Calculated properties

crystal & space group & system & method & remark & result \\
\hline
Ag3GeS4 & Pmn2_1 & +1% uniaxial deformation along [001] & r2SCAN & - & volume 22 Å³/atom \\
C54 TiGe2 & Fddd & +3% uniaxial deformation along [100] & r2SCAN & - & longest distance from Ge to its first shell of neighbours 2.985 Å; mean transverse strain -0.383 % \\
C10H5ClO3 & P-1 & - & HSE06+D3(BJ) & - & mean electron mass 6.55 m_e \\
Ni5TlP & P4/mmm & - & OFR2 & - & energy of formation -0.2 eV/atom \\
AgCuSeO4 & I-4 & - & MACE-MPA-0 (machine-learned potential) & doubtful: it relaxed to a cell whose proportions differ from the given one's by over 8%; without LO-TO splitting & top optical phonon 644 cm-1 \\
P & P2/m & - & LDA & - & density of states within about 0.4 eV of the Fermi level 0.062 states/eV per atom \\
RbAg2TlSe2 & P-3m1 & - & r2SCAN & - & volume 28 Å³/atom \\
V2MoAl & P4_2/mmc & - & PBEsol & - & energy of formation -0.2 eV/atom \\
PtPd3Ni4 & I4/mmm & +1.5% biaxial strain in the (001) plane & r2SCAN & - & density of states within about 0.2 eV of the Fermi level 1.176 states/eV per atom; spin polarisation near the Fermi level -76.92 %; largest spin moment on one atom 0.894 μB \\
RhNi7 & Fm-3m & -2.4% isotropic strain within the (001) plane & LDA & - & volume 10 Å³/atom \\
Ta2Ir3Co3 & Pm & at the lattice parameters of Mo2Ir3Co3 & PBEsol & - & density of states within about 0.2 eV of the Fermi level 0.648 states/eV per atom \\
Ag9Li & P4/m & - & GFN1-xTB (tight binding) & - & volume 18 Å³/atom \\
CuCrTe2 & R-3m & - & PET-OMat-S (machine-learned potential) & - & energy of formation 0.0 eV/atom \\
TiW2 & Fd-3m & - & PBEsol & - & density of states within about 0.2 eV of the Fermi level 0.438 states/eV per atom \\
VMnFeGa & P-43m & - & r2SCAN & doubtful: the cell isn't fully relaxed & volume 12 Å³/atom \\
ordered InP0.5As0.5 & P-3m1 & - & LDA & - & density of states within about 0.4 eV of the Fermi level 0.420 states/eV per atom \\
As2SSe2 & R-3m & - & r2SCAN & - & calculated smallest direct gap 0.622 eV \\
La2Mo2C3 & C2/m & - & TM & doubtful: the average over energy may be far from the value at the Fermi level itself, and can even change the other way & density of states within about 0.2 eV of the Fermi level 0.409 states/eV per atom \\
RuCo2Ni2Si10 & R3m & -2.4% isotropic strain within the (0001) plane & HSE06 & - & density of states within about 0.4 eV of the Fermi level 0.196 states/eV per atom \\
HfPt2S6 & C2/m & - & B3PW91 & - & calculated band gap 2.1 eV \\
Ba2BiBr & R-3m & - & PET-OMAD-S (machine-learned potential) & - & volume 42 Å³/atom \\
Fe3Co2Pt6Ni & Amm2 & pressurized to 1.5 GPa & PBEsol & - & density of states within about 0.4 eV of the Fermi level 1.017 states/eV per atom; spin polarisation near the Fermi level -40.20 %; largest spin moment on one atom 2.939 μB \\
CdSc2SnO6 & R3 & - & HSE06 & - & calculated band gap 4.3 eV \\
MnFe5 & Amm2 & - & PET-OMat-S (machine-learned potential) & - & volume 10 Å³/atom \\